Computed values

| formula | case | theory | remark | result |
|---|---|---|---|---|
| ZnO (wurtzite), Sc content 8.33% of cation sites, compensating cation vacancies 4.17% of cation sites | zero stress, one Zn42Sc4O48 special quasirandom structure (SQS), single-domain | hybrid DFT (HSE06) | not checked against measurements; functionals disagree widely | piezoelectric tensor element e33 2.52 C/m2 |
| β-silicon nitride | Bi_Si center, 1E20 defects/cm3 of charge -1, Bi shifted off its lattice site (interstitial-like, adjacent vacancy), no phonon scattering by carriers, single-mode RTA, 300 K | r²SCAN + T-matrix and Boltzmann transport | this method missed its lab check on dopants that give free carriers; the defect's scattering is probably a little low; this method makes the pure crystal's conductivity far too high | phonon frequency at 50% cumulative lattice thermal conductivity 5.0 THz; Λ_ph at 50% cumulative κ_ph 45 nm |